First-principles data

formula	symmetry	case	method	remark	result
bromine-terminated Si(001)-2×1 surface	-	reaction H(g) + Br* → HBr(g) (abstraction by a radical) at a surface Si atom, 2.36 nm² cell	r2SCAN+rVV10	-	ΔZPE‡ (transition state minus adsorbed state) 0.00 eV; ΔE_ZPE of the TS with respect to the separated reactants 0.02 eV; zero-point energy correction to the adsorption energy before reaction 0.03 eV; ΔE_ZPE of the overall reaction, from separated reactants to separated products 0.13 eV
P42/nmc tetragonal HfO2, B on 6.25% of cation sites, compensating O vacancies on 1.56% of O sites	-	stress-free, one quasi-random Hf30B2O63 cell	r²SCAN	not checked against measurements; the tetragonal cell is distorted, and is tetragonal only on average	smallest pseudocubic lattice constant 5.057 Å; intermediate axis length of the pseudocubic unit cell 5.063 Å; longest pseudocubic axis 5.197 Å
cubic Ir	Fm-3m, #225	step running along the [010] direction on the (100) facet, unreconstructed, one layer high, from the vicinal (401) surface with terraces 7.7 Å wide	GGA-PBEsol	the same calculation in r2SCAN+rVV10 missed its lab check	ledge formation energy per edge repeat unit 531 meV; step energy per unit length 138.5 meV/Å
orthorhombic Si2ON2	Cmc2_1, #36	Ir-on-Si substitution (Ir_{Si})	r²SCAN	-	d_NN(Ir–N) at q = -2 1.98 Å; off-center distance of the Ir dopant, charge state -2 0.61 Å; d_NN(Ir–N) at q = -3 2.02 Å; off-center distance of the Ir dopant, charge state -3 0.68 Å; d_NN(Ir–N) at q = -4 2.08 Å; off-center distance of the Ir dopant, charge state -4 0.74 Å
hydroxylated monoclinic HfO2(-111), with 2.3 terminal OH and 2.3 bridging OH per nm²	-	surface O atom (bonded to 3 Hf, and to Hf of the adsorbate; 1.4 Å below the adsorbate-free surface's top heavy atom) beside the adsorbed product of the step O-H* + O-Hf(NEt2)3* → (O)2Hf(NEt2)2* + HNEt2 (earlier: Hf(NEt2)4 binds at O-H and loses NEt2 as HNEt2), coverage 0.76 per nm²	HSE06 ΔSCF on r2SCAN+rVV10 geometries	its lab check passed, but had no case like this; the product may have lower forms	O 1s XPS peak position on a binding-energy scale zeroed at the adsorbate-free surface's vacuum level and calibrated with one measured line 534.74 eV; O 1s chemical shift referenced to the substrate's own O 1s line -0.45 eV
bare C54-TiSi2(001)	-	surface Ti atom (bonded to 8 Si, and to 5 C of the adsorbate; 0.5 Å above the adsorbate-free surface's top heavy atom) beside reacted Pt(MeCp)Me3 (split into C3H9Pt (on Si and Ti) and C6H7 (on Ti)), coverage 0.64 per nm²	PBEsol ΔSCF on r2SCAN+rVV10 geometries	its lab check passed, but had no case like this; the thin slab distorts; the surface is metastable, as it has a lower form; its calibration, in a metal, may not carry over; other products may be lower	Ti 2p3/2 core-level binding energy relative to E_F (calibrated against one experimental peak) 454.24 eV
MgO	-	C-on-O substitution (C_{O}), charge 0, spin 1, about D3d symmetry, nucleus: Mg with 5 O at 2.04 to 2.14 Å and 1 C at 2.18 Å, 2.18 Å from the atom with the most spin, mean of 6 alike	r2SCAN on HSE06 geometries	-	C_Q(²⁵Mg) -5.13 MHz; N↑ − N↓ in the atom's Voronoi cell 0.040 electrons
wurtzite AlN with La on 16.7% of the cation sites	-	(0001) film at -1% biaxial strain, one quasi-random Al40La8N48 cell	r2SCAN+rVV10	not checked against measurements	cell parameter a 3.213 Å; c 5.227 Å
the gas-phase dissociation InMe2(OSiMe3)⁺ → InMe2⁺ + OSiMe3	-	-	ωB97M-V//ωB97X-D3(BJ)	not checked against measurements	dissociation energy D_0 1.50 eV
wurtzite AlN alloyed with Mg and Sn at 8.33% and 8.33% of the cation sites, respectively	-	stress-free, one quasi-random Al40Mg4Sn4N48 cell, single domain	r2SCAN+rVV10	not checked against measurements	elastic constant C11 368 GPa; elastic constant C12 133 GPa; elastic constant C13 106 GPa; elastic constant C33 337 GPa; elastic constant C44 109 GPa
gaseous ZnBr2⁺	-	doublet, cation of: zinc dibromide	ωB97X-D3(BJ)	-	center-to-ligand d_min(Zn–Br) 2.174 Å; longest Zn–Br distance from the central atom to a ligand 2.391 Å; Br–Zn–Br angle 180 degrees
amorphous silicon oxyfluoride (SiOF) whose F atomic fraction is 7% (represented by Si36F8O68)	-	reaction Si-F + HCl → Si-Cl + HF of one molecule with one Si-F bond, at one 1.58 Å bond picked as typical, with the attacked Si bonded to F at 1.58, O at 1.60, O at 1.60 and O at 1.63 Å, and the leaving F to 1 Si	r2SCAN+rVV10	barely checked against measurements; the glass is a bond-switching model; probably about 0.2 eV too low, to judge by coupled cluster on molecules	E_TS (vs. free gas + empty glass) 1.55 eV; activation energy E_a from the lowest-energy pre-reaction state at the bond 1.82 eV